Compound & Space group & Method & Bulk modulus B [GPa] \\
\hline
Bi2NiPtO6 & R3, no. 146 & r2SCAN+U & 127 \\
Sc2IrGa8 & P4/mmm, no. 123 & r2SCAN & 96 \\